DFT results

Task: estimate the PBEsol on r2SCAN+rVV10 geometries result for a ferroelectric Pca2_1 ZrO2(001) film sandwiched between Al(111) electrodes under short-circuit conditions (8 cation monolayers, single-domain state, abrupt contacts to face-centred cubic Al strained onto the film, P defined relative to centrosymmetric cubic fluorite) (remark: not checked against measurements; the electrode is strained by up to 6.5%).
Answer: out-of-plane electric field in the film (negative if it opposes the polarization) 1.3 MV/cm

Task: estimate the RPBE on r2SCAN+rVV10 geometries result for a wurtzite-phase AlN(0001) layer between two platinum (111) contacts held at the same potential (8 cation planes thick, fcc Pt strained to fit the film, single domain, with 1/3 F added for each outermost cation at its top interface, polarized away from the top interface) (remark: not checked against measurements; an interface reacted).
Answer: out-of-plane electric field in the film (negative if it opposes the polarization) 2.5 MV/cm

Q: What does LDA on r2SCAN+rVV10 geometries give for a shorted BaTiO3-based FeCAP (P4mm phase, (001) orientation) with Al(001) electrodes (16 cation planes thick, ending in TiO2 below and BaO above, fcc Al strained to fit the film, started as one domain, polarized toward the top interface, polarity named as it started) (remark: not checked against measurements; the film split into two opposed domains, so its polarization and field are only means; an electrode reconstructed; carriers spilled into the film in r2SCAN+rVV10, so barriers and fields reflect a pinned band edge, not the interface; rough, as the potential in the film isn't linear)?
A: The out-of-plane electric field in the film (negative if it opposes the polarization) is -1.3 MV/cm.

Q: What does LDA on r2SCAN+rVV10 geometries give for a shorted BaTiO3-based FeCAP (P4mm phase, (001) orientation) with Pt(001) electrodes (17 cation planes thick, ending in TiO2, fcc Pt strained to fit the film, abrupt single-domain model, with Nb in place of all the outermost cations at its top interface, polarized toward the top interface, reached by spontaneous reversal from the opposite polarity) (remark: not checked against measurements; a band edge may be pinned at the Fermi level)?
A: The out-of-plane electric field in the film (negative if it opposes the polarization) is 0.4 MV/cm.

Q: What does RPBE on r2SCAN+rVV10 geometries give for a shorted capacitor of tetragonal (P4mm) PbZr0.5Ti0.5O3 (001) between Pt(001) electrodes (16 cation planes thick, ending in (Zr,Ti)O2 below and PbO above, ordered alloy, fcc Pt strained to fit the film, abrupt single-domain model, polarized away from the top interface) (remark: not checked against measurements)?
A: The out-of-plane electric field in the film (negative if it opposes the polarization) is -3.3 MV/cm.

Task: estimate the TASK on r2SCAN+rVV10 geometries result for WZ Al0.86B0.14N(0001) between (0001)-oriented titanium plates with no voltage across them (8 cation layers thick, ordered alloy with zigzag minority-cation chains, hcp Ti strained to match the film, single domain) (remark: not checked against measurements; an electrode reconstructed; an interface reacted).
Answer: out-of-plane electric field in the film (negative if it opposes the polarization) -0.2 MV/cm

Q: What does PBEsol on r2SCAN+rVV10 geometries give for a ferroelectric Pca2_1 HfO2(001) film sandwiched between Au(111) electrodes under short-circuit conditions (8 cation monolayers, single-domain state, abrupt contacts to face-centred cubic Au strained onto the film, P defined relative to centrosymmetric cubic fluorite) (remark: not checked against measurements; an electrode reconstructed)?
A: The out-of-plane electric field in the film (negative if it opposes the polarization) is 0.7 MV/cm.

Task: estimate the LDA on r2SCAN+rVV10 geometries result for an orthorhombic (Pca2_1) HfO2(001) ferroelectric capacitor with Ta-terminated TaC(111) electrodes at zero bias (abrupt monodomain MFM stack, ferroelectric of 8 cation layers, rs-TaC strained to its lattice, P with respect to cubic fluorite) (remark: not checked against measurements).
Answer: out-of-plane electric field in the film (negative if it opposes the polarization) 4.4 MV/cm

Q: What does TASK on r2SCAN+rVV10 geometries give for a shorted capacitor of tetragonal (P4mm) PbTiO3 (001) on SrO-ended SrRuO3(001) and under Pd(001) (17 cation planes thick, ending in TiO2, cubic perovskite SrRuO3 and fcc Pd strained to fit the film, abrupt single-domain model, polarized toward the top interface) (remark: not checked against measurements; sensitive to spin; a band edge is near the Fermi level in r2SCAN+rVV10, so carriers may spill into the film)?
A: The out-of-plane electric field in the film (negative if it opposes the polarization) is -4.8 MV/cm.

Task: estimate the r2SCAN+rVV10 result for WZ ZnO(0001) between (0001)-oriented zirconium plates with no voltage across them (8 cation layers, hexagonal close-packed Zr strained to fit the film, single ferroelectric domain) (remark: not checked against measurements; an interface reacted; sensitive to the k-mesh; a band edge is near the Fermi level in r2SCAN+rVV10, so carriers may spill into the film).
Answer: out-of-plane electric field in the film (negative if it opposes the polarization) -0.5 MV/cm

Task: estimate the LDA on r2SCAN+rVV10 geometries result for an orthorhombic (Pca2_1) Hf0.5Zr0.5O2(001) ferroelectric capacitor with B-terminated ZrB2(0001) electrodes at zero bias (ferroelectric: ordered alloy, 8 cation layers, single domain, electrodes: AlB2-type ZrB2 strained to the ferroelectric, interfaces: abrupt, polarization reference: cubic fluorite) (remark: not checked against measurements).
Answer: out-of-plane electric field in the film (negative if it opposes the polarization) 4.3 MV/cm

Q: What does r2SCAN+rVV10 give for a shorted capacitor of tetragonal (P42/nmc) ZrO2 (100) between Ni(001) electrodes (8 cation planes thick, clamped to the polar phase's lattice, pseudocubic indices, fourfold axis in the plane along the polar phase's long axis, fcc Ni strained to fit the film, abrupt single-domain model) (remark: not checked against measurements)?
A: The out-of-plane electric field in the film (magnitude) is 0.0 MV/cm.

Task: estimate the LDA on r2SCAN+rVV10 geometries result for a wurtzite-phase Al0.67Sc0.33N(0001) layer between two tungsten (110) contacts held at the same potential (bcc tungsten constrained to the film's in-plane cell, ordered alloy 10 cationic layers thick with minority cations along zigzag chains, one domain, sharp interfaces) (remark: not checked against measurements).
Answer: out-of-plane electric field in the film (negative if it opposes the polarization) 2.0 MV/cm

Q: What does RPBE on r2SCAN+rVV10 geometries give for an orthorhombic (Pca2_1) HfO2(001) ferroelectric capacitor with Hf-terminated HfN(111) electrodes at zero bias (abrupt monodomain MFM stack, ferroelectric of 8 cation layers, rs-HfN strained to its lattice, P with respect to cubic fluorite) (remark: not checked against measurements; the electrode is strained by up to 5.8%)?
A: The out-of-plane electric field in the film (negative if it opposes the polarization) is 4.1 MV/cm.

Task: estimate the r2SCAN+rVV10 result for a polar orthorhombic Hf0.5Zr0.5O2(111) thin film (space group Pca2_1) with platinum (111) top and bottom electrodes shorted together (6 cation planes thick, ordered alloy, fcc Pt strained to fit the film, abrupt single-domain model, polarization counted from cubic fluorite, with 1/2 O added and 1/2 H added for each outermost cation at its top interface, polarized away from the top interface) (remark: not checked against measurements; an electrode reconstructed).
Answer: out-of-plane electric field in the film (negative if it opposes the polarization) -3.8 MV/cm

Q: What does LDA on r2SCAN+rVV10 geometries give for a shorted capacitor of polar (Pca21) HfO2 (001) between Re(0001) electrodes (8 cation planes thick, hcp Re strained to fit the film, abrupt single-domain model, polarization counted from cubic fluorite) (remark: not checked against measurements; the electrode is strained by up to 5.3%)?
A: The out-of-plane electric field in the film (negative if it opposes the polarization) is 7.0 MV/cm.